DFT results

When CsCl-type AgLi (Pm-3m, cubic) is calculated with r²SCAN, the orbital-resolved DOS at E_F for Ag 4d (eV⁻¹ per Ag atom) is 0.025.
We ran r²SCAN on NbTa3C (C2/m, monoclinic) and found that its orbital-resolved DOS at E_F for Ta 5d (eV⁻¹ per Ta atom) is 0.55, its orbital-resolved DOS at E_F for Nb 4d (eV⁻¹ per Nb atom) is 0.80 and its orbital-resolved DOS at E_F for C 2p (eV⁻¹ per C atom) is 0.095.
When RuNb6Ti2 (C2/m, monoclinic) is calculated with r²SCAN, the orbital-resolved DOS at E_F for Ti 3d (eV⁻¹ per Ti atom) is 1.25, the orbital-resolved DOS at E_F for Nb 4d (eV⁻¹ per Nb atom) is 0.96 and the orbital-resolved DOS at E_F for Ru 4d (eV⁻¹ per Ru atom) is 0.38.
When Au3Sr2As (Fmmm, orthorhombic) is calculated with r²SCAN, the orbital-resolved DOS at E_F for Sr 4d (eV⁻¹ per Sr atom) is 0.36, the orbital-resolved DOS at E_F for Au 5d (eV⁻¹ per Au atom) is 0.073, the orbital-resolved DOS at E_F for As 4s (eV⁻¹ per As atom) is 0.019 and the orbital-resolved DOS at E_F for As 4p (eV⁻¹ per As atom) is 0.39.
We ran r²SCAN on Al8Pd6Mg (R-3, rhombohedral) and found that its orbital-resolved DOS at E_F for Pd 4d (eV⁻¹ per Pd atom) is 0.11 and its orbital-resolved DOS at E_F for Al 3p (eV⁻¹ per Al atom) is 0.26.
When Mn3Rh5B2 (P4/mbm) is calculated with r²SCAN, the orbital-resolved DOS at E_F for Mn 3d (eV⁻¹ per Mn atom) is 0.26, the orbital-resolved DOS at E_F for Rh 4d (eV⁻¹ per Rh atom) is 0.48 and the orbital-resolved DOS at E_F for B 2p (eV⁻¹ per B atom) is 0.14.
We ran r²SCAN on In2NiYb (Cmcm, orthorhombic) and found that its orbital-resolved DOS at E_F for Yb 5d (eV⁻¹ per Yb atom) is 0.41, its orbital-resolved DOS at E_F for Yb 4f (eV⁻¹ per Yb atom) is 1.64, its orbital-resolved DOS at E_F for Ni 3d (eV⁻¹ per Ni atom) is 0.41, its orbital-resolved DOS at E_F for In 5s (eV⁻¹ per In atom) is 0.042 and its orbital-resolved DOS at E_F for In 5p (eV⁻¹ per In atom) is 0.39.
We ran r²SCAN+U on PaFe2BiO8 (I-4m2, tetragonal) and found that its orbital-resolved DOS at E_F for Bi 6s (eV⁻¹ per Bi atom) is 0.057, its orbital-resolved DOS at E_F for Bi 6p (eV⁻¹ per Bi atom) is 0.001, its orbital-resolved DOS at E_F for Fe 3d (eV⁻¹ per Fe atom) is 0.048, its orbital-resolved DOS at E_F for Pa 6d (eV⁻¹ per Pa atom) is 0.007, its orbital-resolved DOS at E_F for Pa 5f (eV⁻¹ per Pa atom) is 0.072 and its orbital-resolved DOS at E_F for O 2p (eV⁻¹ per O atom) is 0.064.
We ran r²SCAN on Nb4TaS8 (P63/mmc, hexagonal) and found that its orbital-resolved DOS at E_F for Ta 5d (eV⁻¹ per Ta atom) is 1.79, its orbital-resolved DOS at E_F for Nb 4d (eV⁻¹ per Nb atom) is 0.22 and its orbital-resolved DOS at E_F for S 3p (eV⁻¹ per S atom) is 0.060.
When Al3Au2IrTi2Hf (Amm2, orthorhombic) is calculated with r²SCAN, the orbital-resolved DOS at E_F for Hf 5d (eV⁻¹ per Hf atom) is 0.72, the orbital-resolved DOS at E_F for Ti 3d (eV⁻¹ per Ti atom) is 1.17, the orbital-resolved DOS at E_F for Ir 5d (eV⁻¹ per Ir atom) is 0.26, the orbital-resolved DOS at E_F for Au 5d (eV⁻¹ per Au atom) is 0.12 and the orbital-resolved DOS at E_F for Al 3p (eV⁻¹ per Al atom) is 0.26.
When Sn2PdBa (R-3m, rhombohedral) is calculated with r²SCAN, the orbital-resolved DOS at E_F for Ba 5d (eV⁻¹ per Ba atom) is 0.53, the orbital-resolved DOS at E_F for Pd 4d (eV⁻¹ per Pd atom) is 0.12, the orbital-resolved DOS at E_F for Sn 5s (eV⁻¹ per Sn atom) is 0.016 and the orbital-resolved DOS at E_F for Sn 5p (eV⁻¹ per Sn atom) is 0.32.
When AgSc2Y (Pnma, orthorhombic) is calculated with r²SCAN, the orbital-resolved DOS at E_F for Y 4d (eV⁻¹ per Y atom) is 0.68, the orbital-resolved DOS at E_F for Sc 3d (eV⁻¹ per Sc atom) is 0.87 and the orbital-resolved DOS at E_F for Ag 4d (eV⁻¹ per Ag atom) is 0.050.
When GaPt4La2Ge3 (P-4m2, tetragonal) is calculated with r²SCAN, the orbital-resolved DOS at E_F for Ge 4p (eV⁻¹ per Ge atom) is 0.40.
We ran r²SCAN on AlGa2Ti3 (Cmmm, orthorhombic) and found that its orbital-resolved DOS at E_F for Ti 3d (eV⁻¹ per Ti atom) is 1.07, its orbital-resolved DOS at E_F for Ga 4s (eV⁻¹ per Ga atom) is 0.008, its orbital-resolved DOS at E_F for Ga 4p (eV⁻¹ per Ga atom) is 0.15 and its orbital-resolved DOS at E_F for Al 3p (eV⁻¹ per Al atom) is 0.15.
When GaNiMg4 (C2/c, monoclinic) is calculated with r²SCAN, the orbital-resolved DOS at E_F for Ni 3d (eV⁻¹ per Ni atom) is 0.39, the orbital-resolved DOS at E_F for Ga 4s (eV⁻¹ per Ga atom) is 0.054 and the orbital-resolved DOS at E_F for Ga 4p (eV⁻¹ per Ga atom) is 0.62.
When Sc3Y2Si4 (P21/c, monoclinic) is calculated with r²SCAN, the orbital-resolved DOS at E_F for Y 4d (eV⁻¹ per Y atom) is 0.90, the orbital-resolved DOS at E_F for Sc 3d (eV⁻¹ per Sc atom) is 1.20 and the orbital-resolved DOS at E_F for Si 3p (eV⁻¹ per Si atom) is 0.21.